DFT results

Calculations on CaF2 (calcium fluoride) in No. 136 with DFT (r2SCAN) yield an energy relative to the fluorite phase of 87.42 meV per atom.